DFT results

CuBS2 (space group I-42d), Cu 2p core level, reference: copper, in space group 225 | r²SCAN | binding energy with respect to the top of the valence band 932.61 eV | core-level binding energy shift -0.09 eV | initial-state contribution to the core-level shift -1.10 eV | core-level shift due to final-state effects 1.01 eV
monoclinic Ru2SeS3 (space group P21), Ru 3d5/2 core level | HSE | binding energy with respect to the top of the valence band 277.38 eV
cubic SrTiO3 (space group Pm-3m), O 1s core level | HSE | binding energy with respect to the top of the valence band 526.40 eV
trirutile Ta2VO6, O 1s core level, reference: IrO2, in space group 136 | r²SCAN | binding energy with respect to the top of the valence band 530.96 eV | core-level binding energy shift 0.96 eV | initial-state contribution to the core-level shift -0.25 eV | core-level shift due to final-state effects 1.22 eV
rhombohedral KPO2NH (space group R-3), N 1s core level, reference: TiN, in space group 225 | r²SCAN | binding energy with respect to the top of the valence band 396.74 eV | core-level binding energy shift -0.43 eV | initial-state contribution to the core-level shift -3.01 eV | core-level shift due to final-state effects 2.57 eV
BaSi2O5 (space group Pnma), Si 2p core level, reference: silicon, in space group 227 | r²SCAN | binding energy with respect to the top of the valence band 99.77 eV | core-level binding energy shift 0.98 eV | initial-state contribution to the core-level shift -1.50 eV | core-level shift due to final-state effects 2.48 eV
pseudowollastonite-type SrGeO3 (space group C2/c), Sr 3d core level, reference: strontium, in space group 225 | r²SCAN | binding energy with respect to the top of the valence band 130.95 eV | core-level binding energy shift -3.25 eV | initial-state contribution to the core-level shift -5.39 eV | core-level shift due to final-state effects 2.14 eV
brownmillerite Sr2In2O5 (space group Ima2), In 3d5/2 core level | HSE | binding energy with respect to the top of the valence band 440.19 eV
α-niobium dioxide (space group I41/a), Nb 3d5/2 core level | HSE | binding energy with respect to the top of the valence band 203.60 eV
perovskite lanthanum yttrium oxide, Y 3d5/2 core level | HSE | binding energy with respect to the top of the valence band 152.54 eV
half-Heusler NbRuSb (space group F-43m), Sb 3d5/2 core level | HSE | binding energy with respect to the top of the valence band 524.81 eV
orthorhombic PNF2 (space group Cmc21), P 2p3/2 core level | HSE | binding energy with respect to the top of the valence band 131.58 eV
orthorhombic lead chloride iodide (space group Pnma), Cl 2p3/2 core level | HSE | binding energy with respect to the top of the valence band 196.11 eV
cubic aluminum arsenide, As 3d5/2 core level | HSE | binding energy with respect to the top of the valence band 39.52 eV
Cu2CdSiS4 (space group Pmn21), Cu 2p3/2 core level | HSE | binding energy with respect to the top of the valence band 929.43 eV
trigonal barium tetragermanate (space group P321), Ge 3d core level, reference: germanium, in space group 227 | r²SCAN | binding energy with respect to the top of the valence band 28.61 eV | core-level binding energy shift -0.75 eV | initial-state contribution to the core-level shift -1.97 eV | core-level shift due to final-state effects 1.22 eV